Q: What does vdW-DF-cx give for ordered Ba3Sn0.5Si0.5O5 [#121] (remark: doubtful: it includes the strain energy of another functional's geometry)?
A: The energy of mixing from Ba3SiO5 and Ba3SnO5 in the I4/mcm structure is 23.82 meV/atom.